According to HISS, a H interstitial (H<sub>i</sub>) in rutile O<sub>2</sub>Ti (net spin 0 μB at charge +1 and 1 μB at charge 0) (remark: depends on the cell's size; the host also self-traps holes; from an extrapolated curve; such barriers missed their lab check, and real ones can be far lower) has a Marcus hole-capture barrier, q = 0 of 1.03 eV.